| formula | symmetry | system | theory | remark | result |
|---|---|---|---|---|---|
| O$_{9}$Te$_{2}$V$_{2}$ | Fdd2 | +3% biaxial strain in the (001) plane, other dimensions held | DFT-PBEsol | - | mean nearest-neighbour (NN) spacing 1.784 Å; shortest Te nearest-neighbour distance 1.888 Å; largest Te–ligand distance in the first coordination shell 1.946 Å |
| Mg4MnO5 | R-3m | +1.6% uniaxial strain along [0001], other dimensions held | DFT-PBE | - | mean nearest-neighbour (NN) spacing 2.149 Å; shortest Mg nearest-neighbour distance 2.131 Å; largest Mg–ligand distance in the first coordination shell 2.148 Å |
| Mo₃ReS₈ | Pmm2 | +1% uniaxial deformation along [001], cell otherwise fixed | PBE+D3(BJ) | doubtful: a control may not isolate what it is meant to, or may not be quite as described | mean nearest-neighbour (NN) spacing 2.393 Å; shortest Mo nearest-neighbour distance 2.397 Å; largest Mo–ligand distance in the first coordination shell 2.447 Å |
| BaO$_{6}$PbZr$_{2}$ | P4/mmm | -4.5% uniaxial strain along [110], other dimensions held | DFT (LDA) | - | mean nearest-neighbour (NN) spacing 2.187 Å; shortest Zr nearest-neighbour distance 2.023 Å; largest Zr–ligand distance in the first coordination shell 2.088 Å |
| Li$_{2}$PbSn | P4/mmm | +3% uniaxial strain along [110], other dimensions held | DFT-PBE | - | mean nearest-neighbour (NN) spacing 3.068 Å; shortest Pb nearest-neighbour distance 3.068 Å; largest Pb–ligand distance in the first coordination shell 3.068 Å |
| Ge$_{5}$P$_{6}$Si | - | two-dimensional (2D) nanosheet, +2.4% biaxial strain in its plane | DFT-PBEsol | - | mean nearest-neighbour (NN) spacing 2.346 Å; separation of the outermost nuclei along the surface normal 4.776 Å; shortest P nearest-neighbour distance 2.265 Å; largest P–ligand distance in the first coordination shell 2.397 Å |
| GeN$_{4}$SiSn | Pm | +5.4% shear strain between [010] and [001] | DFT-PBE | - | mean nearest-neighbour (NN) spacing 1.817 Å; shortest Si nearest-neighbour distance 1.716 Å; largest Si–ligand distance in the first coordination shell 1.827 Å |
| GeNiPdSi | Pm | +2.4% uniaxial strain along [100], other dimensions held | DFT-PBEsol | - | mean nearest-neighbour (NN) spacing 2.369 Å; shortest Ge nearest-neighbour distance 2.407 Å; largest Ge–ligand distance in the first coordination shell 2.843 Å |
| CoRh | P$\bar{6}$m2 | on the lattice of CoFe | DFT-PBE | - | mean nearest-neighbour (NN) spacing 2.417 Å; mean Rh-site bond distance (CN = 12) 2.436 Å |
| Hg | P6/mmm | +1.6% uniaxial strain along [0001], other dimensions held | DFT-r2SCAN | - | mean nearest-neighbour (NN) spacing 3.181 Å; shortest Hg nearest-neighbour distance 3.144 Å; largest Hg–ligand distance in the first coordination shell 3.540 Å |
| MgCl2 | - | sheet | DFT-PBEsol | - | mean nearest-neighbour (NN) spacing 2.496 Å; separation of the outermost nuclei along the surface normal 2.745 Å; unit-cell edge length a 3.610 Å; mean Mg-site bond distance (CN = 6) 2.496 Å |
| PbSi$_{9}$ | I$\bar{4}$ | +1.8% shear strain between [110] and [001] | DFT-r2SCAN | - | mean nearest-neighbour (NN) spacing 2.379 Å; shortest Pb nearest-neighbour distance 2.620 Å; largest Pb–ligand distance in the first coordination shell 2.637 Å |